First-principles data

trigonal Pt$_{2}$Mo$_{2}$Se$_{5}$Te$_{3}$ [P3m1, #156]; PBE+D3(BJ); density of states within about 0.4 eV of the Fermi energy 0.418 states/eV per atom